Calculated properties

Within r²SCAN, LiBaAgS2 [#67] is found to have an effective mass of electrons along the crystallographic a axis of 0.30 m_e, a conduction-band effective mass along c of 0.34 m_e and an electron effective mass along [010] of 1.1 m_e.
SrBi2Al2O7 [#155] was studied in r²SCAN, where its effective mass of conduction electrons within the a–b plane equals 0.60 m_e.
C7H10B2O5 [#2] was studied in r²SCAN+rVV10, where its effective electron mass at 2° to the a direction equals 1.8 m_e and its electron effective mass at 12° from the normal to the ac plane equals 12 m_e.
RbK3(TeO3)2 [#147] was studied in r²SCAN, where its effective mass of conduction electrons within the a–b plane equals 0.99 m_e and its conduction-band effective mass along c equals 1.9 m_e.
Within r²SCAN+rVV10, TlCeS2 [#166] is found to have an effective mass of conduction electrons within the a–b plane of 4.8 m_e and a conduction-band effective mass along c of 6.1 m_e.
Y2NiCoO6 [#14] was studied in r²SCAN+U, where its electron effective mass along [010] equals 1.7 m_e, its electron effective mass in a direction tilted 4 degrees from the perpendicular to the ab plane equals 1.8 m_e and its effective electron mass at 4° to the a direction equals 3.1 m_e.
SnV3Br8 [#166] was studied in r²SCAN+U+rVV10, where its effective mass of conduction electrons within the a–b plane equals 2.6 m_e.
Within r²SCAN+U+rVV10, RbHgMnCl5 [#15] is found to have an electron effective mass m_e* at 11° from c of 0.54 m_e, an electron effective mass along [010] of 0.88 m_e and a m_e* (11° from a*) of 0.99 m_e.